crystal  symmetry  system  method  mean atomic volume [A^3/atom]
AsCl3  P212121  -2% uniaxial strain along [001]  rev-vdW-DF2  27.5
InGa5Al2N8  P-42m  -  r2SCAN  11.6